At the HSE06 hybrid DFT level, a Se monovacancy (VSe) in Hg4BeSe5 in #82 (2c site (0, 0.5, 0.25)) (remark: further charges may be stable) shows a charge-state transition level (2+/1+) referenced to the VBM of 0.62 eV, a charge-state transition level (2+/1+) under the CBM of 0.00 eV, a charge-state transition level (1+/0) referenced to the VBM of 0.62 eV and a charge-state transition level (1+/0) under the CBM of 0.00 eV.
At the r2SCAN meta-GGA level, a 6H-perovskite Ba3YIr2O9(0001) slab (outermost layer BaO3, subsurface Ir and, on the other side, outermost layer Ir, subsurface BaO3) shows an average surface formation energy of 1.33 J m⁻² and a mean tensile surface stress averaged over in-plane directions of -1.1 N/m.
According to r2SCAN meta-GGA, a V3B4(0 0 1) slab in #71 (outermost layer V, subsurface B) has a workfunction of 3.93 eV.
At the r2SCAN meta-GGA level, a neutral O monovacancy (VO) in cubic LaCuO3 (O-rich limit) (remark: Another defect let the crystal relax to a form that is 16 meV per atom lower, so the crystal is unstable at 0 K, and these numbers are for the undistorted form) shows a defect formation enthalpy ΔHf of 1.20 eV.
At the r2SCAN meta-GGA level, a Ti3Zn3N(1 1 1) slab in #227 (outermost layer 3 Zn, subsurface 3 Ti and, on the other side, outermost layer 3 Ti, subsurface ZnN3) shows an average surface formation energy of 1.93 J m⁻² and a mean tensile surface stress averaged over in-plane directions of 2.7 N/m.
According to r2SCAN meta-GGA, the (20-1) surface of FeV2Se4 in Cm (ending in Se over Se and Fe, from the bulk band edges) has an ionisation energy of 5.55 eV.
According to r²SCAN with HSE06 band edges, a Se monovacancy (VSe) in 4M-yttrium selenide fluoride (Wyckoff position 2e at (0.16, 0.25, 0.99)) (remark: further charges may be stable) has a number of unpaired spins in charge state +2 of 0.00, a number of unpaired spins in charge state +1 of 1 and a number of unpaired spins in charge state 0 of 0.00.
According to r²SCAN+rVV10, a Ca4Sb2S(1 0 1) slab in #122 (outermost layer a half layer of Sb, subsurface Ca, from the bulk band edges) has an E_vac − E_CBM of 2.42 eV.
At the HSE06 hybrid DFT level, the (101) surface of Al2SnTe in I-42d (ending in half a plane of Al over Te, from the bulk band edges) shows an E_vac − E_CBM of 3.59 eV.
According to r²SCAN+U+rVV10, NiSeO3 (nickel(II) selenite) in #12 has a net magnetization of 0.00 Bohr magnetons per atom.
According to r2SCAN meta-GGA, a NdFeSi(0 0 1) slab in #129 (outermost layer Nd, subsurface Si) has a mean of the two principal surface stresses (tension positive) of 1.0 N/m.
At the HSE06 hybrid DFT level, a native Te interstitial (Te_i) in ScSb3Te6 in #166 (remark: further charges may be stable) shows a charge-state transition level (4+/0) referenced to the VBM of 0.26 eV and a charge-state transition level (4+/0) under the CBM of 0.76 eV.
According to r²SCAN on a learned potential's paths, diffusion of interstitial Mo in Mo2C (molybdenum hemicarbide) in #162 (path: the easiest) has a migration energy of 0.81 eV.
According to r²SCAN+rVV10, Pd2RhTe6 in #162 has a calculated single-layer band gap of 0.00 eV.
At the r2SCAN meta-GGA level, BaY2O4 in Fd-3m shows a cell volume per atom of 17.6 A^3/atom.
At the r²SCAN with HSE06 band edges level, Pd on Al's site in wurtzite AlN in P63mc (in the growth that favours it most) shows an E_form at the VBM (q = +3) of 3.49 eV, an E_form at the VBM (q = +2) of 3.36 eV, an E_form at the VBM (q = +1) of 3.87 eV, an E_form at the VBM (q = 0) of 5.31 eV, an E_form at the VBM (q = -1) of 8.12 eV and an E_form at the VBM (q = -2) of 11.89 eV.